Calculated properties

Q: What does r2SCAN give for a Ga atom (bonded to 5 O; to 4 O without the defect; 2.63 Å from the defect) at interstitial H (charge -1; as H on metal; nearest metals Ga at 1.7 Å, Ga at 1.8 Å, Ga at 2.6 Å, Ga at 2.9 Å and Ga at 3.2 Å) in amorphous Ga2O3 (a-Ga2O3) (remark: not checked against measurements; a learned potential made the glass; usually not the lowest form at this charge; without the cell's charged background, about 0.2 eV higher per unit of positive charge; with the core hole its sign may differ)?
A: The Ga 1s binding energy shift in the initial-state approximation, relative to the Ga mean in the pristine film is -0.60 eV and the change in the atom's initial-state Ga 1s binding energy on introducing the defect is -0.58 eV.

Task: estimate the r2SCAN result for a Ga atom (neighbours O at 1.84, 1.89 and 1.90 Å; H at 1.53 Å; nearest metal Zn at 2.83 Å; 1.53 Å from the defect) at an O vacancy holding one H (charge +1; as H on metal; the missing O was bonded to 3 Ga; nearest metals Ga at 1.7 Å, Ga at 2.7 Å, Ga at 2.8 Å, Ga at 3.1 Å and Ga at 3.4 Å) in gallium zinc oxide (amorphous, 5 Ga per 1 Zn) (remark: not checked against measurements; a learned potential made the glass; without the cell's charged background, about 0.2 eV higher per unit of positive charge; with the core hole its sign may differ).
Answer: Ga 1s binding energy shift in the initial-state approximation, relative to the Ga mean in the pristine film -0.03 eV and change in the atom's initial-state Ga 1s binding energy on introducing the defect -0.27 eV

Task: estimate the r2SCAN result for a Ga atom (bonded to 5 O; 3.94 Å from the defect) at an O vacancy (charge 0; the missing O was bonded to 1 In, 1 Ga and 2 Zn; nearest metals Zn at 1.7 Å, In at 1.7 Å, Zn at 1.8 Å, Ga at 2.4 Å and Ga at 3.6 Å) in In-Ga-Zn oxide (amorphous, 1:4:1 metal atomic ratio) (remark: not checked against measurements; a learned potential made the glass; with the core hole its sign may differ).
Answer: Ga 1s binding energy shift in the initial-state approximation, relative to the Ga mean in the pristine film 0.10 eV and change in the atom's initial-state Ga 1s binding energy on introducing the defect -0.03 eV